First-principles data

formula; space group; system; theory; remark; result
amorphous In-Zn oxide (In:Zn = 5:1); -; "Zn atom (bonded to 5 O; 2.51 Å from the defect) at interstitial H (charge +1; as a hydroxyl; nearest metals Zn at 2.5 Å, Zn at 2.5 Å, In at 2.7 Å, In at 2.7 Å and In at 2.8 Å)"; LAK on r²SCAN geometries; "such values missed their lab check; a learned potential made the glass"; ⁶⁷Zn quadrupole coupling C_Q (eQV_zz/h) -17.4 MHz
pristine β-Ga₂O₃(010); -; Cl atom (bonded to 2 Ga of the surface) of reacted HfCl4 (split into Cl3Hf (on Ga and O) and Cl (on Ga)), areal coverage of 0.73 per square nanometer; HSE06 ΔSCF on r²SCAN+rVV10 geometries; "its lab check passed, but had no case like this; the surface is metastable, as it has a lower form; other products may be lower"; Cl 2p3/2 core-level binding energy (CLBE, from the surface's pre-adsorption vacuum level, aligned to one measured peak) 205.68 eV
IrSi (iridium monosilicide); Pnma, orthorhombic; (100) facet, MnP-type structure, axes b < a < c, 16.6 Å slab, with a stepped cut in a cell of 6.50 × 7.06 Å at 63°, on one of the slab's two faces, for the outermost Si atom; r2SCAN; -; "Bader partial charge QB (min. of 2 distinct values) 0.95 e; QTAIM charge (higher of the 2 different values it takes) 1.17 e; nearest-neighbor Si–Ir distance (smaller of 2 distinct values) 2.264 Å; d_min(Si–Ir), higher of 2 distinct values 2.352 Å"
a Ga dangling bond (backed by three As) near the interface of HfO2 on GaAs(110); -; 1.0 Å into the GaAs from interface 1, the upper (110) face of GaAs against HfO2, total charge +1, reaction: Ga-H + H on an anion → bare Ga + H2; HSE06; "one path at one site in one model; the reactants have a lower arrangement; not checked against measurements"; E(initial) − E(neutral DB) − E(H₂, gas) − E(hole at GaAs VBM) -1.10 eV
Mo₃Al; Pm3̄n, cubic; V_Mo–P complex, P coordinated by 11 Mo and 1 Al, one Al displaced from its site onto the Mo sublattice, vacancy formation energy included, P referenced to P2 gas and removed Mo to elemental Mo; r²SCAN+rVV10 on rescaled r²SCAN geometries; not checked against measurements; "solution energy without ZPE correction -0.31 eV; E_sol incl. r2SCAN ZPE -0.29 eV"
amorphous indium-zinc oxide (1:2 In:Zn); -; "Zn atom (bonded to 4 O; 2.53 Å from the defect) at an O vacancy (charge +2; the missing O was bonded to 2 In and 2 Zn; nearest metals In at 2.4 Å, In at 2.4 Å, Zn at 2.5 Å, Zn at 2.5 Å and Zn at 2.8 Å)"; r2SCAN; "not checked against measurements; a learned potential made the glass; includes a lasting rearrangement of the glass; without the cell's charged background, about 0.2 eV higher per unit of positive charge; with the core hole its sign may differ"; "initial-state Zn 1s core-level shift (CLS) from the mean Zn binding energy in the defect-free film -0.12 eV; initial-state ΔBE(Zn 1s) vs. the same atom without the defect -0.21 eV"
F on O's site in amorphous In-Ga-Zn oxide (In:Ga:Zn = 1:3:2); -; at an O site originally bonded to Ga at 1.89 Å, Zn at 1.99 Å, Zn at 1.99 Å, Zn at 2.00 Å, Fermi level at the conduction band minimum, against ½F2 and ½O2; HISS; "a learned potential made the glass; not checked against measurements; one site in one model"; E_f (q = +1) -0.34 eV
reaction RhCp(CO)2* → RhCp(CO)* + CO* on Rh(111) precovered with 5.7 CO per nm²; -; cell cross-section 1.57 nm^2; rev-vdW-DF2; this method missed its lab check on clean surfaces' barriers; "intrinsic activation energy of the surface step, from the adsorbed reactant 0.02 eV; Ea,app (from the gas-phase reactant) -3.37 eV"
wurtzite gallium nitride; -; P_{N}-Be_{Ga} pair, charge +1, C1 symmetry, local vibrational mode: the 8th highest of 8, mostly of atoms other than the defect's Be, in a phonon gap; r2SCAN; -; "normalized kinetic energy distribution (KED) weight in the mode for a neighboring N atom 1.73 Å away from the defect's Be 0.25; kinetic energy distribution (KED) fraction for one phosphorus atom 2.14 Å from the defect's beryllium 0.23; fractional contribution of a nearby gallium atom to the kinetic energy of the mode (greater of 2 such contributions) 0.12; modal KE fraction (nearby Ga, lower value of 2) 0.12; fraction of the mode's kinetic energy localized on the defect's Be atom 0.08"
fluorinated monoclinic HfO2(-111), with 18.3 F per nm²; -; ligand transfer F* + AlCl2(CH3) → Cl* + AlFCl(CH3), which hands Cl to a top Hf atom (originally bonded to 5 F and 3 O), 1.31 nm² cell; HSE06-D3(BJ)//r²SCAN+rVV10; "not checked against measurements; other bonds change too; the starting site has a lower form; the surface is metastable, as it has a lower form"; energy of the separated products relative to the most strongly bound state found 2.16 eV
the reaction CH3NC(CH2)NCH2* → CH3NC(CH2)N* + CH2* on Al/Cu-terminated η2-CuAl(001) (axes b < c < a); -; -; RPBE//rev-vdW-DF2; not checked against measurements; reaction energy with each species adsorbed separately -0.80 eV
SiHCl₂ on Si-terminated tetragonal WSi₂(112) with 14.5 preadsorbed Si atoms/nm²; -; cell cross-section 1.24 nm^2; rev-vdW-DF2; "an adsorbed state may be short-lived; the search may have missed a lower arrangement of the layer"; "shortest bond between an Si atom of the adsorbate and an Si atom of the surface 2.35 Å; Cl–Si bond length in the adsorbate 2.08 Å; Si–H bond length in the adsorbate 1.49 Å"
bixbyite In2O3; Ia-3; Ga on In's site next to a vacancy of In, on the In site with 6 O neighbours at a mean 2.19 Å and the In site with 6 O neighbours at a mean 2.19 Å, net spin 1 μB at charge 0 and 0 μB at charge -1; r2SCAN; -; "configuration coordinate displacement ΔQ for the 0/-1 transition 3.28 amu^½ Å; maximum atomic displacement between charge states 0 and -1 0.14 Å"
polar orthorhombic (Pca21) HfO2 with Ce on 12.5% of the cation sites; -; clamped to the polar phase's (001) plane at 0% biaxial strain, in its own lowest orientation, one quasi-random Hf28Ce4O64 cell; HSE06 on r²SCAN+rVV10 geometries; not checked against measurements; calculated band gap Eg (counting any defect levels) 3.89 eV
α-cristobalite SiO₂(101) slab with single (Q3) silanols at a coverage of 4.9 nm⁻²; -; "O atom (in C10H10LaO3; bonded to O and C; one of 2 alike) of the adsorbed product of the step O-La(C5H5)2* + O3 → O-La(C5H5)(C5H5O3)* (earlier: LaCp3 binds at O-H and loses Cp as CpH), areal coverage of 0.61 per square nanometer"; PBEsol ΔSCF on r²SCAN+rVV10 geometries; "not checked against measurements; the product may have lower forms; less sure, as electrons probably drifted into a level that the hole pulls down"; O 1s core-level shift (CLS) from O bonded to O in the free O₃ molecule -3.23 eV
HfZrO₄ (HZO); Pc, monoclinic; Y_{Zr}-Ti_{Hf} pair, polar orthorhombic phase, Hf and Zr in alternate (001) planes, charge 0, spin 1/2, about C1 symmetry, nucleus: Hf with 7 O at 2.09 to 2.25 Å, 2.11 Å from the atom with the most spin; DD-PBE0 on HSE06 geometries; "hardly checked against measurements for such a metal; a lower, rearranged state exists; the isotropic part lacks core polarization"; "¹⁷⁷Hf isotropic hyperfine parameter a_iso -13.6 MHz; ¹⁷⁷Hf anisotropic hyperfine parameter b (A∥ = a + 2b) -0.36 MHz"
NbAl3; I4/mmm; Rh on Nb's site; RPBE on r²SCAN geometries; not checked against measurements; Rh impurity formation energy, referenced to bulk Rh and bulk Nb 0.08 eV
Pb monomer on Ir(100); -; -; r²SCAN+rVV10; -; "nearest-neighbor Ir distance at the lowest-energy site 2.86 Å; adsorption height at the most stable site, measured from the clean surface's topmost atom 2.13 Å; Bader charge at the lowest-energy site 0.60 e; unsigned Hirshfeld spin moment of the adatom in its ground-state adsorption site 0.00 μ_B"
hydroxylated α-Al₂O₃(0001) slab bearing 15.3 bridging OH per square nanometer of surface; -; band of the antisymmetric Al-O stretch of O bonded to three Al (one mode per cell) at the reacting site after the step O-SiMe3* + AlMe3 → O-AlMe2* + SiMe4 (earlier: SiMe3(NMe2) binds at O-H and loses NMe2 as HNMe2), supercell cross-section 1.4 nm²; PBEsol; "not checked against measurements; the product may have lower forms"; infrared intensity I⊥ (per cell, field perpendicular to the surface plane) 98 km/mol
reaction Ru(C2H5)Cp(CO)2* → Ru(C2H5)Cp(CO)* + CO* on Ru(10-15) precovered with 8.9 NH per nm²; -; cell cross-section 1.69 nm^2; optB88-vdW//rev-vdW-DF2; "the same calculation in rev-vdW-DF2 missed its lab check on clean surfaces' barriers; it binds differently on the clean surface"; ΔETS relative to the clean surface (gas-phase reference for both) 1.95 eV
cuprite cuprous oxide; -; point defect Cl_{O}, spin magnetic moments of 0 and 1 μB in charge states +1 and 0, respectively; r2SCAN; "it has rearranged away from the named sites; one charge is never the lowest (negative U); one vibration describes it poorly; one charge would lose its carrier to a band; such values missed their lab check"; "Huang–Rhys factor in charge state +1, starting from the geometry of charge state 0 6.8; accepting-mode phonon energy ħΩ for charge state +1, along the +1/0 configuration coordinate 15 meV; accepting-mode phonon energy ħΩ for charge state 0, along the +1/0 configuration coordinate 18 meV"
H* on Si-terminated Mo₃Si(110) with N preadsorbed at a coverage of 11.8 nm⁻²; -; cell cross-section 1.35 nm^2; r²SCAN+rVV10//rev-vdW-DF2; "the same calculation in rev-vdW-DF2 missed its lab check on clean surfaces; the surface itself rearranges; the layer rearranges into a higher form than its reference, and a lower one may exist; the layer has a lower arrangement that the search missed; may include a further rebuilding of the surface"; "ΔEf (vs. H₂(g)) -1.07 eV; ΔΔE_ads vs. clean surface (positive = weaker binding) -0.93 eV"
monoclinic HfO₂, space group P21/c, doped with silver (6.25% of cation sites) and containing 4.69% compensating oxygen vacancies; -; no applied stress, one SQS realization with cell contents Hf₃₀Ag₂O₆₁; r²SCAN+rVV10; -; "mean Ag charge state from Bader partitioning, positive for electron loss 0.62 e; mean Hf charge state from Bader partitioning, positive for electron loss 2.71 e; mean O charge state from Bader partitioning, positive for electron loss -1.35 e"
a-InGaZnO (In:Ga:Zn = 1:1:2); -; "O atom (bonded to 1 In and 2 Zn; 2.97 Å from the defect) at an O vacancy with one H 2.2 Å away (charge -1; as H on metal; the missing O was bonded to 2 Ga and 1 Zn; the metals nearest to the vacant site are Ga at 1.6 Å, Zn at 1.7 Å, Ga at 2.7 Å, Zn at 3.1 Å and Zn at 3.2 Å)"; r2SCAN; "not checked against measurements; a learned potential made the glass; metals trap two of the electrons, and in HSE06 such forms are almost never as stable as charge +1; includes a lasting rearrangement of the glass; without the cell's charged background, about 0.2 eV higher per unit of positive charge; with the core hole its sign may differ"; "initial-state O 1s core-level shift (CLS) from the mean O binding energy in the defect-free film -0.61 eV; initial-state ΔBE(O 1s) vs. the same atom without the defect -0.12 eV"
TS2 for the aqueous ClO⁻ oxidation of the Si-Si bond in the SiH(OH)₂-SiH₃ silicon cluster; -; "3 further explicit waters, etchant at 1 mol/L, multistep oxidation; at this point: Si-O forms, Si-Si breaks and O-Cl breaks"; B3LYP-D4/C-PCM; -; "Si–Si(leaving group) distance 2.437 Å; imag. freq. (abs. value) 326 cm^-1"
bare Si(100), with buckled dimers (p(2×2)); -; one impact of a neutral 25 eV Ar atom, incident at 75° from the normal, on a line that passes 1.56 Å from Si at the top and 1.55 Å from Si 0.7 Å below the top, slab at 0 K, at the moment of the greatest force on the projectile; PBEsol on r²SCAN geometries; "not checked against measurements; one trajectory, not a mean"; potential energy V (zero for the slab at rest with the projectile far away) 2.59 eV
amorphous indium-gallium oxide (3:1 In:Ga); -; "O atom (bonded to 2 In and 2 Ga; 2.74 Å from the defect) at an O vacancy (charge +2; the missing O was bonded to 3 In; nearest metals In at 2.4 Å, In at 2.6 Å, In at 2.8 Å, In at 2.8 Å and Ga at 2.9 Å)"; r2SCAN; "such values missed their lab check; a learned potential made the glass"; "¹⁷O QCC (C_Q) 4.36 MHz; EFG asymmetry parameter η 0.02"
extra W atom in phosphosilicate glass with one P to eight Si; -; 0 charge state, average over supercells; DD-PBE0 on r²SCAN geometries; "not checked against measurements; the glass is a bond-switching model; a lower path may be missing; an electronic state is unsure"; effective migration barrier over 10 Å, measured from the lowest site 4.75 eV
reaction of adsorbed CoH with adsorbed H to give adsorbed Co and adsorbed H₂ on the Co/Si-terminated (110) surface of CoSi₂; -; -; harmonic transition-state theory on optB88-vdW//rev-vdW-DF2; "the same calculation in rev-vdW-DF2 missed its lab check on barriers; only an estimate, as no saddle converged"; "log₁₀(k1/s⁻¹), forward step, per site with θ = 1 for each adsorbed reactant, T = 200 °C 9.2; log₁₀(k1/s⁻¹), forward step, per site with θ = 1 for each adsorbed reactant, T = 300 °C 9.9; log₁₀(k1/s⁻¹), forward step, per site with θ = 1 for each adsorbed reactant, T = 400 °C 10.4; log10 of the reverse rate constant in s⁻¹ at 300 °C, per site at unit coverages 9.7"
a-InGaZnO (In:Ga:Zn = 10:1:1); -; O atom (bonded to 1 In and 3 Zn at 1.92 to 2.30 Å), quenched sample no. 5, free of defects; HSE06 on r²SCAN geometries; "such values missed their lab check; a learned potential made the glass"; ¹⁷O QCC (C_Q) -2.18 MHz
anatase TiO₂ supercell of 16 formula units with 1 In substituting for Ti and 1 Cl for O; -; lowest-energy config. found, stress = 0, SG Pm, ideal anatase axes a ≤ b; PBEsol; "not checked against measurements; the cell is polar, so this may be a frozen ferroelectric's response; includes local shifts around the defects"; ionic dipole moment per unit volume from formal charges 6.0 μC cm⁻²
A-type lanthanum oxide; -; point defect Si_{La}, total spin moment of 1 μB in the 0 charge state and 0 μB in the -1 charge state, with a metastable structure in the -1 charge state; HISS; "one charge is never the lowest (negative U); depends on the cell's size; from an extrapolated curve; such barriers missed their lab check, and real ones can be far lower"; "classical electron capture barrier at charge 0 from the configuration coordinate diagram 0.04 eV; Marcus activation energy for electron capture by the defect in charge state 0 0.05 eV"